According to DFT-HSE06, threefold F in HfO2, 3.2 nm on 1.3 nm of SiO2 with a dipole of +0.2 V has a binding energy of 0.000 eV.